Computed values

[r2SCAN] Cs6AuBiF2 [Fm-3m]: volume per atom = 41.0 Å^3/atom
[r2SCAN] rocksalt mercury selenide: D_calc = 9.83 g cm⁻³, formation energy ΔEcp relative to the most competing phases = 144 meV per atom, atomisation energy per atom = 1.61 eV per atom, density of states at the Fermi energy = 0.59 per eV per atom; vs lab value: HgSe (F-43m): cohesive energy = 344 kJ/mol (heats of formation); HgSe (sphalerite, F-43m): density = 8.25 g/cm³
[PBE] Mn3P3N8 [#166]: site magnetic moment (max.) = 1.74 μB, spontaneous magnetization = 0.59 T, absolute DOS spin polarization at EF = 87 %, energetic preference for ferromagnetism over the lowest-lying alternative ordering = 24.7 meV per magnetic atom
[r2SCAN] FeY2KS5 [#156]: net spin moment = 0.00 μB/atom
[r2SCAN+rVV10] Al2CaSe4 [#97]: net spin moment = 0.00 μB/atom
[PBE] Bi2Ca4Sb [#140]: net spin moment = 0.00 μB/atom
[r2SCAN] Be3RhNi2 [#123]: D_calc = 7.29 g cm⁻³, formation energy ΔEcp relative to the most competing phases = 43 meV per atom, atomisation energy per atom = 4.88 eV per atom, density of states at the Fermi energy = 0.31 per eV per atom
[r2SCAN+D3] CaF2·6H2O [R-3]: E_form = -1.50 eV per atom
[r2SCAN+U] TiUCaO6 [#129], spin-unpolarized: D_calc = 5.50 g cm⁻³
[HSE06] Nb3Ra2KO10 [#36]: E_form = -2.81 eV per atom
[r2SCAN] Au2MoNb2 [#139]: bulk modulus K = 205 GPa
[r2SCAN+rVV10 with independent particles and HSE06's gap] Lu2RbF7 [#59], gap: HSE06, wavelength: 589, thickness: 500: electronic contribution to the relative permittivity at the independent-particle level = 2.52